Simulation summary

baddeleyite-type hafnium oxide, Mg_Hf-H_i, net spin 0 μB at charge +1 and 1 μB at charge 0
functional: HISS
remark: one charge is never the lowest (negative U); one vibration describes it poorly; from an extrapolated curve; such barriers missed their lab check, and real ones can be far lower
classical capture barrier from the configuration-coordinate curves (electron capture at charge +1): 0.00 eV
Marcus capture barrier (electron capture at charge +1): 0.01 eV

zinc-blende SiGe (space group F-43m), V_Si-H_i, an ordered alloy, net spin 1 μB at charge 0 and 2 μB at charge -1
functional: HSE06
remark: the spin is unsure; such barriers missed their lab check, and real ones can be far lower
classical capture barrier from the configuration-coordinate curves (electron capture at charge 0): 0.52 eV
Marcus capture barrier (electron capture at charge 0): 0.40 eV
Marcus capture barrier (hole capture at charge -1): 0.14 eV

monoclinic zirconia (space group P2_1/c), Be_Zr center, net spin 1 μB at charge -1 and 0 μB at charge -2
functional: DD-r2SCAN
remark: it has rearranged away from the named sites; one charge is never the lowest (negative U); such barriers missed their lab check, and real ones can be far lower
classical capture barrier from the configuration-coordinate curves (electron capture at charge -1): 1.51 eV

IGZO (InGaZnO4) (space group P2/m), O_i-O_i, with its cations ordered, net spin 1 μB at charge +1 and 0 μB at charge 0
functional: DD-r2SCAN
remark: one charge is never the lowest (negative U); the pair isn't bound at some charges; one vibration describes it poorly; the carrier changes its orbital on the way; such barriers missed their lab check, and real ones can be far lower
classical capture barrier from the configuration-coordinate curves (electron capture at charge +1): 0.38 eV
Marcus capture barrier (electron capture at charge +1): 0.26 eV
Marcus capture barrier (hole capture at charge 0): 0.02 eV

zinc-blende gallium arsenide, N_As-H_i, net spin 1 μB at charge 0 and 0 μB at charge -1, in a metastable form at charge -1
functional: HISS
remark: such barriers missed their lab check, and real ones can be far lower
classical capture barrier from the configuration-coordinate curves (electron capture at charge 0): 0.03 eV
Marcus capture barrier (electron capture at charge 0): 0.03 eV
Marcus capture barrier (hole capture at charge -1): 1.19 eV

bixbyite In2O3 (space group Ia-3), Ag on In's site, on the In site with 6 O neighbours at a mean 2.18 Å, net spin 0 μB at charge +2 and 1 μB at charge +1
functional: r2SCAN
remark: the carrier changes its orbital on the way; from an extrapolated curve; such barriers missed their lab check, and real ones can be far lower
classical capture barrier from the configuration-coordinate curves (electron capture at charge +2): 0.27 eV

diamond cubic Si (space group Fd-3m), Bi on Si's site next to Pt on Si's site, net spin 1 μB at charge 0 and 0 μB at charge -1, in a metastable form at charge -1
functional: DD-r2SCAN
remark: the spin is unsure; from an extrapolated curve; such barriers missed their lab check, and real ones can be far lower
classical capture barrier from the configuration-coordinate curves (electron capture at charge 0): 0.18 eV
classical capture barrier from the configuration-coordinate curves (hole capture at charge -1): 2.43 eV

4H-silicon carbide, Sc_Si-V_C, on the hexagonal site of C and the quasi-cubic site of Si, net spin 1 μB at charge 0 and 0 μB at charge -1
functional: DD-r2SCAN
remark: the spin is unsure; a lower electronic state was found; such barriers missed their lab check, and real ones can be far lower
classical capture barrier from the configuration-coordinate curves (electron capture at charge 0): 0.59 eV
Marcus capture barrier (electron capture at charge 0): 0.40 eV
classical capture barrier from the configuration-coordinate curves (hole capture at charge -1): 2.08 eV
Marcus capture barrier (hole capture at charge -1): 1.89 eV

sapphire (alumina), N_O-V_O, net spin 1 μB at charge +2 and 0 μB at charge +1, in a metastable form at charge +2
functional: r2SCAN
remark: such barriers missed their lab check, and real ones can be far lower
classical capture barrier from the configuration-coordinate curves (hole capture at charge +1): 0.03 eV
Marcus capture barrier (hole capture at charge +1): 0.03 eV

hexagonal La2O3 (space group P-3m1), Co on La's site, net spin 3 μB at charge -1 and 2 μB at charge -2, in a metastable form at charge -1
functional: DD-r2SCAN
remark: it has rearranged away from the named sites; a real capture probably passes through an excited state; the carrier changes its orbital on the way; one vibration describes it poorly; from an extrapolated curve; such barriers missed their lab check, and real ones can be far lower
classical capture barrier from the configuration-coordinate curves (electron capture at charge -1): 0.04 eV
Marcus capture barrier (electron capture at charge -1): 0.03 eV

rutile titanium dioxide, Rh_Ti center, net spin 3 μB at charge +2 and 2 μB at charge +1
functional: r2SCAN
remark: depends on the cell's size; the host also self-traps holes; from an extrapolated curve; such barriers missed their lab check, and real ones can be far lower
classical capture barrier from the configuration-coordinate curves (hole capture at charge +1): 0.16 eV
Marcus capture barrier (hole capture at charge +1): 0.16 eV

β-Ga2O3 (space group C2/m), N on O's site next to a vacancy of Ga, on the Ga site with 4 O neighbours at a mean 1.84 Å and the O site with 3 Ga neighbours at a mean 1.91 Å, net spin 1 μB at charge +3 and 0 μB at charge +2, in a metastable form at charge +2
functional: HSE06
remark: one charge is never the lowest (negative U); the same atoms are lower as another defect; it has rearranged away from the named sites; such barriers missed their lab check, and real ones can be far lower
classical capture barrier from the configuration-coordinate curves (electron capture at charge +3): 0.03 eV
Marcus capture barrier (electron capture at charge +3): 0.03 eV

alpha-quartz GeO2 (space group P3121), Mg on Ge's site, net spin 1 μB at charge +1 and 0 μB at charge 0
functional: HSE06
remark: it has rearranged away from the named sites; the same atoms are lower as another defect; the carrier moves to other atoms on the way, and a lower barrier may exist; such barriers missed their lab check, and real ones can be far lower
classical capture barrier from the configuration-coordinate curves (hole capture at charge 0): 0.13 eV
Marcus capture barrier (hole capture at charge 0): 0.02 eV

hexagonal gallium nitride, Be_Ga-V_Ga, net spin 3 μB at charge -1 and 2 μB at charge -2, in a metastable form at charge -2
functional: r2SCAN
remark: the spin is unsure; from an extrapolated curve; such barriers missed their lab check, and real ones can be far lower
classical capture barrier from the configuration-coordinate curves (electron capture at charge -1): 0.50 eV
classical capture barrier from the configuration-coordinate curves (hole capture at charge -2): 0.64 eV

wurtzite aluminum nitride, Cl_N center, net spin 0 μB at charge +2 and 1 μB at charge +1
functional: r2SCAN
remark: from an extrapolated curve; such barriers missed their lab check, and real ones can be far lower
classical capture barrier from the configuration-coordinate curves (electron capture at charge +2): 0.02 eV
Marcus capture barrier (electron capture at charge +2): 0.03 eV
Marcus capture barrier (hole capture at charge +1): 1.62 eV

wurtzite ZnO (space group P63mc), N on O's site next to a vacancy of Zn, net spin 2 μB at charge -1 and 1 μB at charge -2
functional: HSE06
remark: one charge is never the lowest (negative U); the carrier changes its orbital on the way; such barriers missed their lab check, and real ones can be far lower
classical capture barrier from the configuration-coordinate curves (electron capture at charge -1): 0.01 eV
Marcus capture barrier (electron capture at charge -1): 0.03 eV
Marcus capture barrier (hole capture at charge -2): 0.14 eV